Computed values

Within r2SCAN, the point defect S_P in B8 AlP (site fraction 1/24) is found to have a near-Fermi-level density of states (DOS, window half-width ≈ 0.4 eV) of 0.087 states/eV per atom.
Within PBEsol, the neutral point defect V_Zn (site 2 of 4) in Zn₈AgMg₃ (space group P3m1, no. 156) (36 atoms/cell) is found to have a near-Fermi-level density of states (DOS, window half-width ≈ 0.4 eV) of 0.248 states/eV per atom.